First-principles data

crystal	symmetry	case	functional	remark	result	experiment
DyAs	Fm-3m	-	MS2	-	unit-cell edge length a 5.756 Å	a = 5.794 Å (NaCl type)
NaNO2	Imm2	r2SCAN-optimized structure	RPA	Reuss's bound; only a stand-in for this quantity	K0 29 GPa	bulk modulus 21.9 GPa (single crystal, diamond-anvil single-crystal XRD)